Simulation summary

According to optB86b-vdW on r2SCAN geometries, substitutional Nb on the W site (NbW) in WN (tungsten mononitride) (Pm3̄m) (remark: not checked against measurements) has a Nb impurity formation energy, referenced to bulk Nb and bulk W of -0.82 eV. According to HSE06 hybrid DFT, interstitial H near the amorphous Al₂O₃/β-Ga₂O₃(2̄01) interface (site in a-Al₂O₃ at 4.7 Å from interface no. 1, bound to 1 O in the +1 state and to 2 Al in the -1 state) (remark: one site in one model; one charge is only metastable; its depth differs with its charge; this method missed its lab check) has a (+1/0) charge transition level above the VBM of β-Ga₂O₃ of 6.78 eV, a transition level below conduction band of β-Ga2O3 (+1/0) of -2.58 eV, a Fermi level above the amorphous Al₂O₃ VBM at which charge states +1 and 0 have equal formation energy of 6.10 eV and a CTL (+1/0) depth below the a-Al₂O₃ CBM of -0.66 eV. At the PBEsol ΔSCF on r2SCAN geometries level, a Mo atom (bonded to 1 N at 2.08 Å and 9 Mo at 2.60 to 3.19 Å; bonded to the added N; in the electrode's outer plane) at N on O's site (1.4 Å outside the electrode's outer plane) in a stack of Mo(110)/m-HfO₂(010)/Mo(110) MIM stack (remark: atoms' shifts narrowly missed their lab check; one small model of the interface) shows a Mo 3d5/2 XPS peak position in binding energy (E_F = 0, calibrated to one measured peak) of 227.90 eV, a Mo 3d core-electron binding energy (CEBE) minus its mean inside the electrode without the defect of -0.29 eV, an initial-state (IS) core-level shift ΔE_IS of Mo 3d, with the mean binding energy inside the electrode of the defect-free system taken as zero of -0.29 eV and a core-hole relaxation part of the Mo 3d chemical shift with respect to the average line inside the electrode in the pristine structure of 0.00 eV. At the ωB97X-D3(BJ) level, the activated complex of the gas-phase reaction in which SiHCl₃ silylates NiCl₂ to yield Ni(SiCl₃)Cl and HCl (on the triplet surface) shows a sum of atomic spin populations over the first reactant of 1.72. According to RPBE, a 3-atom Zn cluster on bare C54 TiSi₂, (001) face (lowest-energy motif found, surface reactions not excluded) (remark: the same calculation in r2SCAN+rVV10 missed its lab check; it reacts with the surface, and a lower structure may well be missing; the thin slab distorts; the surface is metastable, as it has a lower form) has an energy per atom relative to the bulk metal of 0.16 eV and an average binding energy per atom of the supported cluster, free-atom reference (positive = bound) of 0.58 eV. At the rev-vdW-DF2//r2SCAN+rVV10 level, CF₄ on aminated m-HfO₂(001) (3.8 bridging NH₂ and 3.8 bridging OH per nm²) (intact molecule, surface coverage 0.95 nm^-2) (remark: not checked against measurements; the surface is metastable, as it has a lower form) shows an electronic adsorption energy ΔE_ads, exothermic negative of -0.19 eV. According to HSE06 (relaxed in HSE06), the F-for-O substitution in amorphous In-Ga oxide with 1 In to every 1 Ga (taking the place of an O originally bonded to Ga 1.82 Å, In 2.03 Å, Ga 2.11 Å) (remark: a learned potential made the glass; not checked against measurements; one site in one model) has a Fermi level, counted upwards from the conduction band minimum, at which the ion takes two electrons and parts into a neutral O vacancy and a distant ion (charge +1) of 0.37 eV. According to PBE0-D3(BJ) on r2SCAN+rVV10 geometries, the reaction Si-C + HBr → Si-Br + H-C of one molecule with one Si-C bond in a-SiOCN (11 at.% H, Si₄₀O₄₀N₁₈C₁₀H₁₄ supercell) (one 1.98 Å Si–C bond selected for low transition-state and low product energies, attacked Si with 2 O, 1 N and 1 C neighbours, leaving C with 2 H and 2 Si neighbours at 97°, 109° and 140° to the bond) (remark: the same calculation in r2SCAN+rVV10 missed its lab check on reaction energies; the glass is a bond-switching model) has a Δ_rE relative to the infinitely separated molecule and glass, negative if exoergic of -2.89 eV. At the transition-state theory with Eckart tunneling on CCSD(T)//ωB97X-D3(BJ) level, the gas-phase ligand-exchange reaction NbF₅ + BBr₃ → NbBrF₄ + BBr₂F (remark: not checked against measurements; overstated, as the saddle lies below the reactants; its basis overbinds saddles with such heavy atoms, so the barrier is probably too low) shows a log10 k at 100 °C (high-pressure limit, k in cm³ molecule⁻¹ s⁻¹) of -14.3, a log10 k at 200 °C (high-pressure limit, k in cm³ molecule⁻¹ s⁻¹) of -14.4, a log10 k at 300 °C (high-pressure limit, k in cm³ molecule⁻¹ s⁻¹) of -14.4 and a log10 k at 400 °C (high-pressure limit, k in cm³ molecule⁻¹ s⁻¹) of -14.4. According to HSE06 ΔSCF on r2SCAN+rVV10 geometries, an N atom (in H3N2; bonded to 2 H and N, and to In of the surface) of the adsorbed product of the step OH* + N2H4 → NHNH2* + H2O on hydroxylated (111) surface of bixbyite-type In₂O₃ with a bridging OH coverage of 3.4 nm⁻² (adsorption density 0.56 nm⁻²) (remark: the product may have lower forms) has a N 1s core ionization energy (relative to the vacuum level of the surface with no adsorbate, calibrated using one experimental peak) of 405.22 eV. At the ωB97X-D3(BJ) level, the transition state of the gas-phase insertion Ti(CH3)2Cp2 + SiCl2 → Ti(SiCl2CH3)(CH3)Cp2 (singlet path) shows a magnitude of ν_imag of 51 1/cm and a net charge of the first reactant fragment from Hirshfeld population analysis of 0.03 e. At the HSE06 ΔSCF on r2SCAN geometries level, F at an interstitial site paired with Sn at a substitutional site (Fᵢ–Sn(Ge)) in diamond-cubic germanium (Fd3̄m) (at the measured lattice, charge +1, atom: Sn with 1 F at 2.08 Å and 3 Ge at 2.55 to 2.57 Å, part of the defect) (remark: such values missed their lab check, which had only other elements; one k-point can split like atoms by about 0.3 eV) shows a Sn 3d XPS chemical shift vs. Sn on the Ge site (q = 0) of 0.86 eV. At the r2SCAN+rVV10//rev-vdW-DF2 level, the dissociation of adsorbed NO into adsorbed N and O on Al/Ru-terminated RuAl(110) (remark: the same calculation in rev-vdW-DF2 missed its lab check; the slab's lower magnetic state isn't used) shows an activation energy from the adsorbed reactant of 0.17 eV. According to harmonic transition-state theory on RPBE//rev-vdW-DF2, the reaction Cu(P(CH3)3)(acac)* + H* → Cu(P(CH3)3)* + Hacac* on Al/Cu-terminated θ-CuAl2(101) (Hacac: acetylacetone (enol), acac: acetylacetonate) (remark: only an estimate, as no saddle converged) has a log10 of the forward rate constant in site⁻¹ s⁻¹ at 200 °C and unit coverages of 2.8, a log10 of the forward rate constant in site⁻¹ s⁻¹ at 300 °C and unit coverages of 4.5, a log10 of the forward rate constant in site⁻¹ s⁻¹ at 400 °C and unit coverages of 5.8 and a log10 of the reverse rate constant in s⁻¹ at 300 °C, per site at unit coverages of 7.3. According to r2SCAN meta-GGA, an O vacancy near the interface of nitrided SiO2 on 4H-SiC(11-20) (0.6 Å from interface 1 in a-SiO₂, coordinated by 2 Si) (remark: one site in one model; one charge is only metastable; the same calculation in HSE06 missed its lab check) has a (+2/+1) charge transition level above the VBM of 4H-SiC of -0.13 eV, a (+2/0) charge transition level above the VBM of 4H-SiC of -0.14 eV, a (+1/0) charge transition level above the VBM of 4H-SiC of -0.14 eV and a (0/-1) charge transition level above the VBM of 4H-SiC of 4.24 eV. At the DFT (PBEsol) level, a single Ir adatom on graphene under 3% of biaxial tension (remark: the same calculation in r2SCAN+rVV10 missed its lab check on barriers) shows a hopping barrier along the easiest diffusion direction of 0.177 eV. According to r2SCAN+rVV10, the reaction B-N + HCl → B-Cl + H-N of one molecule with one B-N bond in sp²-bonded a-BN (one representative bond, d(B–N) = 1.46 Å, forming ∠B–N–B = 121° and 129°, attacked B bound to 3 N, leaving N to 3 B) (remark: the glass is a bond-switching model; the molecule splits at another bond first) has a ΔE_ZPE for the reaction (starting from the free gas and the empty glass) of 0.19 eV. According to DFT-LDA, B+La co-substituted rocksalt AlN (cation-site fractions: 8.33% B, 8.33% La) (stress-free, Al₄₀B₄La₄N₄₈ SQS supercell, one configuration) (remark: the same calculation in r2SCAN+rVV10 missed its lab check) has an energy relative to the wurtzite phase of 333.0 meV per formula unit. At the r2SCAN meta-GGA level, a substitutional K impurity at the Ti site in TiC (Fm-3m, #225) shows a net Bader charge of potassium of 0.56 e, an atomic magnetic moment of potassium of 0 Bohr magnetons, a trace of the relaxation volume tensor of 12.2 Å³ and a minimum K-C distance of 2.34 Å. According to HSE06 (partly with r2SCAN force constants) + T-matrix and Boltzmann transport, substitutional Rh on the Zn site (RhZn) in wurtzite zinc oxide (RTA at 300 K, 1×10^20 uncharged defects per cm³, each with 3 unpaired electrons) (remark: the same calculation in r2SCAN missed its lab check; leaves out scattering by the defect's spin or reorientation) has a frequency below which phonons contribute 50% of κ_L of 1.9 THz and a phonon mean free path at 50% cumulative thermal conductivity of 120 nm. At the optB88-vdW on rev-vdW-DF2 geometries level, an ordered monolayer of the phosphonic acid C8H19O3P (R-PO(OH)2 → RPO3H* + H*, R = octyl, H* on a surface anion) on adsorbate-free GaN(101̄0) (areal density 3.04 nm⁻², 1-molecule supercell) (remark: not checked against measurements; protons moved, so the layer isn't quite the equation's product) shows an average reaction energy per adsorbate (uncoated surface and gas as reference, negative = favourable) of -6.11 eV. According to r2SCAN+rVV10, a surface O atom (bonded to 2 Si, and to Hf of the adsorbate; 1.4 Å below the adsorbate-free surface's top heavy atom) beside intact adsorbed HfCl4 on SiO₂(101) (α-cristobalite, 4.9 NH₂ nm⁻²) (adsorption density 0.61 nm⁻²) (remark: one of several forms of this termination; the surface is metastable, as it has a lower form) has a distance from O to its nearest bonded Si neighbour of 1.65 Å, a d_max(O–Si) of 1.66 Å and a r(O_surf–Hf_ads) of 2.58 Å. According to HSE06 ΔSCF on r2SCAN geometries, a vacancy on the P sublattice paired with substitutional Mg on the Ga site (VP–MgGa) in 3C-gallium phosphide (charge +2, atom: Mg with 3 P at 2.41 Å, part of the defect) (remark: such values missed their lab check, which had only other elements; one k-point can split like atoms by about 0.3 eV; the frozen core may make Mg's shifts 10 to 20% too large) has a Mg 2p XPS chemical shift vs. Mg on the Ga site (q = -1) of 1.71 eV. At the LAK on r2SCAN geometries level, an O atom (bonded to 2 In and 2 Zn; 2.82 Å from the defect) at an O vacancy with one H 3.4 Å away (charge -1; as H on metal; the missing O was bonded to 3 In and 1 Zn; the metals nearest to the vacant site are In at 1.7 Å, Zn at 2.0 Å, Zn at 2.2 Å, Zn at 2.7 Å and Zn at 3.0 Å) in indium zinc oxide (amorphous, 1 In per 3 Zn) (remark: such values missed their lab check; a learned potential made the glass; it may ionize in a larger cell; metals trap two of the electrons, and in HSE06 such forms are almost never as stable as charge +1) shows an electric quadrupole coupling constant C_Q of the O-17 nucleus of 1.70 MHz.